Within r²SCAN+rVV10, the 180° domain wall on the (11-20) plane in wurtzite MgSe (armchair inversion domain boundary, -3% biaxial strain perpendicular to the c axis) is found to have an avg. Mg bond length, mid-domain of 2.540 Å, an average bond length of Mg at the domain wall of 2.533 Å and a mean bond length of Mg at the moving wall's transition state of 2.525 Å.

rock-salt MgO with 1 Be for Mg in 16 formula units ((111) film at +2% biaxial strain, space group Cm) was studied in r²SCAN+rVV10 (remark: not checked against measurements), where its average length of the bonds to magnesium equals 2.109 Å, its shortest nearest-neighbour bond length at Mg sites equals 2.025 Å, its Mg-site ECoN equals 5.9, its maximum Mg displacement from the ideal position equals 0.10 Å, its average length of the bonds to beryllium equals 1.650 Å and its shortest nearest-neighbour bond length at Be sites equals 1.642 Å.

Within r²SCAN+rVV10, anatase-phase TiO2 doped with 1 Ti-site and 1 interstitial Mg per 16-formula-unit cell (lowest-energy configuration found, zero stress, space group Pmm2) (remark: not checked against measurements) is found to have an average length of the bonds to magnesium of 1.998 Å, a Mg-site ECoN of 5.2, an average length of the bonds to titanium of 1.946 Å and a Ti-site ECoN of 5.8.

a periodic (110) heterostructure of alternating B1-phase MgO and BeO layers (period of 7 + 1 cation planes, relaxed to zero stress, Pm) was studied in r²SCAN+rVV10 (remark: not checked against measurements), where its average length of the bonds to magnesium equals 2.090 Å, its shortest nearest-neighbour bond length at Mg sites equals 2.024 Å, its Mg-site ECoN equals 5.9, its maximum Mg displacement from the ideal position equals 0.12 Å, its average length of the bonds to beryllium equals 1.585 Å and its shortest nearest-neighbour bond length at Be sites equals 1.575 Å.

Within r²SCAN+rVV10, B1 MgO (R-3m phase, (111) film, biaxial strain of +1%) (remark: not checked against measurements) is found to have an average length of the bonds to magnesium of 2.105 Å, a shortest nearest-neighbour bond length at Mg sites of 2.105 Å, a Mg-site ECoN of 6, a maximum Mg displacement from the ideal position of 0.00 Å and a maximum O displacement from the ideal position of 0.00 Å.

Within r²SCAN+rVV10, the 180° domain wall on the (10-10) plane in wurtzite MgTe (zigzag polarity-inversion boundary (IDB*), -3% strain along both axes perpendicular to the polar axis) is found to have an avg. Mg bond length, mid-domain of 2.759 Å, an average bond length of Mg at the domain wall of 2.753 Å and a mean bond length of Mg at the moving wall's transition state of 2.732 Å.

Within r²SCAN+rVV10, wurtzite MgO with 4 Be for Mg in 16 formula units (lowest arrangement found, stress-free, space group Pmc21) (remark: not checked against measurements; the wurtzite cell's phonons weren't tested) is found to have an average length of the bonds to magnesium of 2.018 Å, a Mg-site ECoN of 4.6, an average length of the bonds to beryllium of 1.655 Å and a Be-site ECoN of 3.8.

Within r²SCAN+rVV10, Ca-doped rock-salt MgO (1 Ca replacing Mg in 16 formula units) (stress-free, space group Im-3m) (remark: not checked against measurements) is found to have an average length of the bonds to magnesium of 2.108 Å, a shortest nearest-neighbour bond length at Mg sites of 2.013 Å, a Mg-site ECoN of 6, a maximum Mg displacement from the ideal position of 0.03 Å, an average length of the bonds to calcium of 2.219 Å and a shortest nearest-neighbour bond length at Ca sites of 2.219 Å.